Calculated properties

Compound  Symmetry  Case  Theory  Remark  Result
α-cristobalite SiO2(101) with 4.9 single silanols per nm²  -  band of the antisymmetric Hf-Cl stretch of Cl bonded to Hf (mixed with the skeletal bend at Si bonded to four O; 2 modes per cell) at the reacting site after the step Si-O-H* + HfCl4 → Si-O-HfCl3* + HCl (earlier: SiCl4 binds at O-H and loses Cl as HCl, then H2O replaces the grafted group's Cl with OH, releasing HCl (three times)), 1.6 nm² cell  r²SCAN+rVV10  such values missed their lab check in r2SCAN+rVV10; the product may have lower forms; less sure, as it couples to atoms that were held  intensity-weighted ⟨ν̃_harm⟩ 341 1/cm; ω_harm (D in place of H) 325 1/cm
H/Si(001)-(2×1)  -  band of the bend of SnH bonded to three Si (2 modes per cell) at the reacting site before the step H* + H* → H2(g) (at neighbouring atoms of two dimers in one row (Si-H and Sn-H)), supercell cross-section 2.4 nm²  r²SCAN+rVV10  -  intensity-weighted ⟨ν̃_harm⟩ 455 1/cm; ω_harm (D in place of H) 325 1/cm
Si0.5Ge0.5(100), dimers OH-terminated on Si and H-terminated on Ge, alternating sides along the row  -  band of the Mo-Cl stretch of Cl bonded to Mo (mixed with the skeletal bend at Mo bonded to Cl and three O; one mode per cell) at the reacting site after the step O-H* + MoO2Cl2 → O-MoO2Cl* + HCl, supercell cross-section 1.2 nm²  DFT (PBEsol)  one random arrangement of the alloy; the product may have lower forms  harmonic vibrational frequency 448 1/cm
cubic diindium trioxide  -  (N_{O}–Mo_{In}) defect complex, charge +1, C1 symmetry, local vibrational mode: the highest of 2, mainly a stretch of Mo-N  DFT (r2SCAN)  its lab check passed, but had no case like this  harmonic frequency 867 1/cm; harmonic frequency ω with nitrogen-15 substituted for the defect's nitrogen-14 atom 843 1/cm
Mo(110) (clean)  -  band of the C-H stretch of CH bonded to two C, Mo and Pt (mixed with the C-H stretch of CH bonded to two C and three Mo; one mode per cell) at the reacting site after the step Pt(MeCp)Me3 → Pt(MeCp)Me2* + Me*, supercell cross-section 1.1 nm²  DFT (PBEsol)  such values missed their lab check in r2SCAN+rVV10; other bonds also changed, which the equation doesn't show; the product may have lower forms  harmonic vibrational frequency 2929 1/cm
hydroxylated hexagonal La2O3(0001), with 10.0 OH per nm²  -  band of the O-H stretch of weakly hydrogen-bonded OH bonded to Hf and two La (one mode per cell) at the reacting site after the step O-HfCl3* + H2O → O-HfCl2(OH)* + HCl (earlier: HfCl4 binds at O-H and loses Cl as HCl), 1.2 nm² cell  DFT (PBEsol)  such values missed their lab check in r2SCAN+rVV10; one of several forms of this termination; the product may have lower forms  harmonic vibrational frequency 3569 1/cm
Ru(0001) (clean)  -  band of the antisymmetric deformation of CH3 bonded to N (the lower in wavenumber of 2 such; 2 modes per cell) at the reacting site before the step SiMe3* → SiMe2* + Me* (earlier: SiMe3(NMe2) dissociates at its bond to NMe2), supercell cross-section 1.0 nm²  DFT (PBEsol)  such values missed their lab check in r2SCAN+rVV10  intensity-weighted ⟨ν̃_harm⟩ 1284 1/cm
Ir(111) (clean)  -  band of the Mo-Cl stretch of Cl bonded to Ir and Mo (one mode per cell) at the reacting site after the step MoO2Cl2 → MoOCl2* + O*, supercell cross-section 1.0 nm²  rev-vdW-DF2  such values missed their lab check in r2SCAN+rVV10; the product may have lower forms  harmonic vibrational frequency 341 1/cm
hydroxylated α-Al2O3(0001), with 15.3 bridging OH per nm²  -  band of the bend of OH bonded to two Al and Zn (the 3rd highest in wavenumber of 3 such; 2 modes per cell) at the reacting site after the step O-SiMe3* + ZnEt2 → O-ZnEt* + SiMe3Et (earlier: SiMe3(NMe2) binds at O-H and loses NMe2 as HNMe2), 1.4 nm² cell  DFT (PBEsol)  such values missed their lab check in r2SCAN+rVV10; another conformer than in r2SCAN+rVV10; the product may have lower forms  intensity-weighted ⟨ν̃_harm⟩ 851 1/cm
(0001) face of beta-Si3N4 carrying 6.0 NH2 sites and 6.0 NH sites per nm²  -  band of the N-H stretch of weakly hydrogen-bonded NH bonded to two Si (2 modes per cell) at the reacting site before the step N-H* + SiCl4 → N-SiCl3* + HCl, supercell cross-section 1.5 nm²  r²SCAN+rVV10  such values missed their lab check in r2SCAN+rVV10  intensity-weighted ⟨ν̃_harm⟩ 3394 1/cm; ω_harm (D in place of H) 2479 1/cm
hydroxylated (-111) face of monoclinic-phase HfO2 with singly coordinated OH at 2.3 nm⁻² and bridging OH at 2.3 nm⁻²  -  band of the bend of OH bonded to two Hf (mixed with the motion of the slab's own bonds; the 5th highest in wavenumber of 5 such; one mode per cell) at the reacting site before the step O-H* + RuCp2 → O-Ru(C5H5)* + CpH, supercell cross-section 1.3 nm²  r²SCAN+rVV10  such values missed their lab check in r2SCAN+rVV10  harmonic vibrational frequency 582 1/cm
α-quartz germanium(IV) oxide  No. 152  B_{Ge}, charge -1, C2 symmetry, local vibrational mode: the 2nd highest of 4, in a phonon gap  DFT (r2SCAN)  its lab check passed, but had no case like this  harmonic frequency 785 1/cm; harmonic vibrational frequency with the defect's ¹¹B replaced by ¹⁰B 799 1/cm
amorphous InGaZnO4 with 6.9 OH per nm²  -  band of the Ga-O stretch of O bonded to Ga and Si (mixed with the antisymmetric Si-Cl stretch of Cl bonded to Si; one mode per cell) at the reacting site before the step O-H* + O-Si(SiCl3)Cl2* → (O)2Si(SiCl3)Cl* + HCl (earlier: Si2Cl6 binds at O-H and loses Cl as HCl; SiCl3 = trichlorosilyl), 1.2 nm² cell  rev-vdW-DF2  such values missed their lab check in r2SCAN+rVV10; one small patch, and a learned potential made the glass  harmonic vibrational frequency 559 1/cm
gallium mononitride (GaN)  -  (N_{i}–B_{Ga}) defect complex, charge 0, Cs symmetry, local vibrational mode: the 8th highest of 10, in a phonon gap  DFT (r2SCAN)  its lab check passed, but had no case like this  harmonic frequency 462 1/cm; harmonic frequency ω with nitrogen-15 substituted for the defect's nitrogen-14 atom 462 1/cm; harmonic vibrational frequency with the defect's ¹¹B replaced by ¹⁰B 465 1/cm; vibrational frequency in the harmonic approximation with an N at 1.36 Å from the defect's N labeled as ¹⁵N rather than ¹⁴N 455 1/cm
Ge(100)-(2×1) surface made up of H–Ge–Ge–SH dimers with all SH groups on one side of the row  -  band of the Ge-H stretch of GeH bonded to three Ge (4 modes per cell) at the reacting site after the step S-H* + HfCl4 → S-HfCl3* + HCl, supercell cross-section 1.3 nm²  rev-vdW-DF2  the product may have lower forms  intensity-weighted ⟨ν̃_harm⟩ 2008 1/cm
bare Rh(111)  -  band of the skeletal bend at CH bonded to two C and Rh (the 2nd highest in wavenumber of 3 such; 2 modes per cell) at the reacting site after the step RuCp2 → Ru(C5H5)* + C5H5*, 1.0 nm² cell  r²SCAN+rVV10  such values missed their lab check in r2SCAN+rVV10; the product may have lower forms  intensity-weighted ⟨ν̃_harm⟩ 603 1/cm; ω_harm (D in place of H) 512 1/cm
gallium monoarsenide (GaAs)  -  (Ga_{As}–C_{As}) defect complex, charge +1, Cs symmetry, local vibrational mode: the 3rd highest of 3, mainly a stretch of Ga-C  DFT (r2SCAN)  the structure may be metastable in r2SCAN; the ground state's spin is unsure  harmonic frequency 542 1/cm; harmonic mode frequency ω (64-site supercell, Brillouin zone sampled at one point) 561 1/cm; ω_harm (¹²C → ¹³C at the defect's C) 522 1/cm
monoclinic zirconium(IV) oxide  No. 14  (N_{O}–Hf_{Zr}) defect complex, charge +4, at a 3-fold site of O, C1 symmetry, local vibrational mode: the highest of 2  RPBE at r²SCAN's lattice  its lab check passed, but had no case like this  harmonic frequency 1086 1/cm